When the gas-phase dissociative electron attachment e⁻ + ZnCl2(NHMe2) → ZnCl(NHMe2) + Cl⁻ is calculated with PBE0-D3(BJ)//ωB97X-D3(BJ) (remark: not checked against measurements), the 0 K thermochemical threshold energy is 1.10 eV.
We ran B2GP-PLYP-D3(BJ)//ωB97X-D3(BJ) on the gas-phase ion-pair formation e⁻ + ZnEt2(OMe2) → ZnEt(OMe2)⁺ + C2H5⁻ + e⁻ (remark: not checked against measurements) and found that its 0 K thermochemical threshold energy is 8.24 eV.
We ran CCSD(T)//ωB97X-D3(BJ) on the reaction TaI3(g) + e⁻ → TaI2(g) + I⁻(g) (remark: not checked against measurements; a ground state's spin is unsure) and found that its 0 K thermochemical threshold energy is 0.34 eV.
We ran ωB97M-V//ωB97X-D3(BJ) on dissociative ionization of gaseous SbOCl2 into SbOCl + Cl⁺ + 2 e⁻ by electron impact (remark: not checked against measurements; unsure, as CCSD(T) disagrees) and found that its 0 K thermochemical threshold energy is 14.81 eV.
When the gas-phase dissociative ionization e⁻ + Si2H5 → SiH2⁺ + SiH3 + 2 e⁻ is calculated with CCSD(T)//ωB97X-D3(BJ) (remark: not checked against measurements), the 0 K thermochemical threshold energy is 11.49 eV.
We ran CCSD(T)//ωB97X-D3(BJ) on IrF2⁻ formation by electron attachment to gas-phase IrF2Cl with loss of a neutral chlorine atom (remark: not checked against measurements) and found that its 0 K thermochemical threshold energy is -0.29 eV.
When the gas-phase dissociative ionization e⁻ + tBuI → CH3CICH3 + CH3⁺ + 2 e⁻ (parent molecule: tert-butyl iodide) is calculated with CCSD(T)//ωB97X-D3(BJ), the 0 K thermochemical threshold energy is 13.52 eV.
When the gas-phase electron-impact dissociative ionization TiCl(OH)3 + e⁻ → OH⁺ + TiCl(OH)2 + 2e⁻ is calculated with CCSD(T)//ωB97X-D3(BJ) (remark: not checked against measurements; some of this molecule's thresholds have a large triples correction), the 0 K thermochemical threshold energy is 17.46 eV.
We ran PBE0-D3(BJ)//ωB97X-D3(BJ) on the gas-phase ion-pair formation e⁻ + MoSF4 → MoSF3⁺ + F⁻ + e⁻ (remark: not checked against measurements) and found that its 0 K thermochemical threshold energy is 9.67 eV.
When the gas-phase electron-impact dissociative ionization Ir(CO)(NO) + e⁻ → NO⁺ + Ir(CO) + 2e⁻ is calculated with B2GP-PLYP-D3(BJ)//ωB97X-D3(BJ) (remark: not checked against measurements), the 0 K thermochemical threshold energy is 12.35 eV.
We ran CCSD(T)//ωB97X-D3(BJ) on dissociative electron capture by Zn(NH2) to form Zn + NH2⁻ in the gas phase (remark: not checked against measurements) and found that its 0 K thermochemical threshold energy is 0.33 eV.
We ran PBE0-D3(BJ)//ωB97X-D3(BJ) on SnF2Br⁻ formation by electron attachment to gas-phase SnF2Br2 with loss of a neutral bromine atom (remark: not checked against measurements) and found that its 0 K thermochemical threshold energy is -1.00 eV.
We ran r2SCAN-D4//ωB97X-D3(BJ) on the gas-phase dissociative ionization e⁻ + C5Me5H → C9H13⁺ (SMILES CC1=C(C)C(C)=C(C)[CH]1) + CH3 + 2 e⁻ (parent molecule: pentamethylcyclopentadiene) (remark: a ground state's spin is unsure) and found that its 0 K thermochemical threshold energy is 9.41 eV.
We ran PBE0-D3(BJ)//ωB97X-D3(BJ) on the gas-phase dissociative ionization e⁻ + GeMe3(StBu) → GeMe2(StBu) + CH3⁺ + 2 e⁻ (remark: not checked against measurements) and found that its 0 K thermochemical threshold energy is 13.18 eV.
When the fragmentation of gaseous Te(SiH3) into Te⁻ and SiH3 upon electron attachment is calculated with PBE0-D3(BJ)//ωB97X-D3(BJ) (remark: not checked against measurements), the 0 K thermochemical threshold energy is 0.77 eV.
When the gas-phase ion-pair formation e⁻ + SnCl3(NMe2) → SnCl2(NMe2)⁺ + Cl⁻ + e⁻ is calculated with B2GP-PLYP-D3(BJ)//ωB97X-D3(BJ) (remark: not checked against measurements), the 0 K thermochemical threshold energy is 7.65 eV.
When the gas-phase dissociative electron attachment e⁻ + TiCpBr3 → TiCpBr2⁻ + Br is calculated with B2GP-PLYP-D3(BJ)//ωB97X-D3(BJ) (remark: not checked against measurements), the 0 K thermochemical threshold energy is 1.81 eV.
We ran ωB97M-V//ωB97X-D3(BJ) on SiFClBr⁻ formation by electron attachment to gas-phase SiFClBrI with loss of a neutral iodine atom (remark: not checked against measurements) and found that its 0 K thermochemical threshold energy is 0.13 eV.
When the gas-phase dissociative ionization e⁻ + GaH(OEt) → GaH + OEt⁺ (rearranged) + 2 e⁻ is calculated with r2SCAN-D4//ωB97X-D3(BJ) (remark: not checked against measurements), the 0 K thermochemical threshold energy is 8.83 eV.
We ran B2GP-PLYP-D3(BJ)//ωB97X-D3(BJ) on the reaction IrOF2(g) + e⁻ → IrF2⁺(g) + O⁻(g) + e⁻ (remark: not checked against measurements) and found that its 0 K thermochemical threshold energy is 13.61 eV.
We ran PBE0-D3(BJ)//ωB97X-D3(BJ) on the gas-phase dissociative electron attachment e⁻ + Zr(SiMe3)Cl3 → Zr(SiMe3)Cl2 + Cl⁻ (remark: not checked against measurements) and found that its 0 K thermochemical threshold energy is 1.72 eV.
When the gas-phase dissociative ionization e⁻ + Pd(acac)2 → Pd(acac)⁺ + acac + 2 e⁻ (acac: acetylacetonato) is calculated with B2GP-PLYP-D3(BJ)//ωB97X-D3(BJ) (remark: not checked against measurements), the 0 K thermochemical threshold energy is 11.12 eV.
We ran ωB97M-V//ωB97X-D3(BJ) on SH⁻ formation from As(SH)3 by gas-phase DEA with loss of neutral As(SH)2 (remark: not checked against measurements) and found that its 0 K thermochemical threshold energy is 0.17 eV.
We ran r2SCAN-D4//ωB97X-D3(BJ) on the gas-phase dissociative electron attachment e⁻ + Co(CO)2(NO)(CNMe) → Co(CO)2(CNMe)⁻ + NO (CNMe: methyl isocyanide) (remark: not checked against measurements; the double hybrid and the other functionals disagree) and found that its 0 K thermochemical threshold energy is 0.95 eV.